- Mo3Re2C4 (space group #160), (01-12) surface: r2SCAN surface energy 3.4 J/m²
- ScNb4B6P2 (space group #187), (10-12) surface: r2SCAN surface energy 2.6 J/m²
- NbTeI3 (space group #13), (110) surface: r²SCAN+rVV10 surface energy 0.2 J/m²
- In3GaN4 (space group Pmn21), (210) surface: r²SCAN+rVV10 surface energy 1.7 J/m²